Simulation summary

* α-cristobalite SiO2(101) with 2.4 OSiMe3 and 2.4 OH per nm², N atom (in a molecule with no bond to the surface; bonded to 2 C; accepting an H bond from O) of intact adsorbed imidazole, coverage 0.61 per nm²: PBEsol ΔSCF on r2SCAN+rVV10 geometries (remark: not checked against measurements; one of several forms of this termination) core-level N 1s binding-energy shift (relative to N bonded to 2 C in gaseous imidazole) -0.45 eV
* OH-terminated amorphous Al₂O₃ (7.2 OH nm⁻²), N atom (bonded to 2 C and W, and to Al of the surface) of intact adsorbed W(NtBu)2(NMe2)2, coverage 0.45 per nm²: HSE06 ΔSCF on r2SCAN+rVV10 geometries (remark: not checked against measurements; one small patch, and a learned potential made the glass; the surface is metastable, as it has a lower form; at best metastable, as a reacted form is lower) core-level N 1s binding-energy shift (relative to N bonded to 2 C and W in gaseous W(NtBu)2(NMe2)2) 0.28 eV
* hexagonal boron nitride, beryllium-silicon pair (Be_B–Si_B), at the measured lattice, charge 0, atom: N with 1 B at 1.40 Å, 1 Be at 1.56 Å and 1 Si at 1.62 Å, 1.6 Å from the defect: r2SCAN ΔSCF (remark: such values missed their lab check) core-level N 1s binding-energy shift (relative to the perfect crystal) -1.39 eV, initial-state part of the N 1s shift (relative to the perfect crystal) -1.35 eV, final-state (screening) part of the N 1s shift (relative to the perfect crystal) -0.04 eV
* hydroxylated monoclinic HfO₂ (-111) facet with 2.3 terminal OH and 2.3 μ-OH groups per nm², N atom (in C12H30HfN3; bonded to 2 C and Hf, and to Hf of the surface; one of 2 alike) of the adsorbed product of the step O-H* + Hf(NEt2)4 → O-Hf(NEt2)3* + HNEt2, coverage 0.76 per nm²: HSE06 ΔSCF on r2SCAN+rVV10 geometries (remark: not checked against measurements; the product may have lower forms) core-level N 1s binding-energy shift (relative to N bonded to 2 C and Hf in gaseous Hf(NEt2)4) 0.36 eV